Ge3C (space group P3m1); MACE-MPA-0 (machine-learned potential); stiffness matrix element C44 35.89 GPa
LuCuAsI (space group P3m1); HSE06; theoretical energy band gap 2.02 eV
β-InI₃, +1.5% biaxial strain in the (001) plane; LDA; atomic volume 39.0 Å³/atom
Nb₃MoS₈ (space group Pmm2), +1% uniaxial strain along [001]; rev-vdW-DF2; strain energy 0.837 meV per atom; uniaxial stress (tension positive) 1.665 GPa
TiSnS₂Se₂, sheet, on the lattice of HfSnS2Se2; BLYP; near-Fermi-level density of states (DOS, window half-width ≈ 0.2 eV) 0.224 states/eV per atom
Ba₃B₂As₄ (space group P2₁2₁2₁), +2% biaxial strain in the (010) plane, other dimensions held; HSE06@PBE; theoretical E_g^dir 2.109 eV
CuAuO₂ (space group R3̄m); SevenNet-0 (machine-learned potential); heat of formation -0.06 eV atom⁻¹
InAl₃O₆ (space group Cm), +2.4% biaxial strain in the (010) plane; MACE-MPA-0 (machine-learned potential); strain energy 12.61 meV per atom; mean in-plane stress σ_∥ (positive = tensile) 7.507 GPa